Calculated properties

1. copper gallium ditelluride(11-20) [No. 166], 6.0 Å film: PBE surface formation energy 0.39 J/m2
2. Al<sub>3</sub>PAs<sub>2</sub> [No. 156], Sn substitutional on Al (SnAl) (next to 3 As and 1 P), 8.33% Sn: LDA (remark: doubtful) net μ<sub>spin</sub> per cell 0.000 Bohr magnetons, largest single-site spin moment (m<sub>max</sub>) 0.000 Bohr magnetons
3. ordered ZnS<sub>0.6</sub>Te<sub>0.4</sub> [No. 5], neutral Te-site vacancy (VTe), 40-atom cell, from the pure elements: r2SCAN E<sub>form</sub> 3.22 eV
4. ZrGeSi<sub>4</sub>N<sub>8</sub> [No. 6]: PBEsol direction-averaged hole mass m<sub>h</sub> (harmonic mean) 1.287 m_0